Calculated properties

NF3 adsorbed on Ir(111), with a quarter layer of O in fcc hollows (2×2), coverage 0.98 per nm², intact by rev-vdW-DF2 (remark: not checked against measurements; at best metastable, as a reacted form is lower in r2SCAN+rVV10) => adsorption energy E_ads (negative = exothermic) -0.42 eV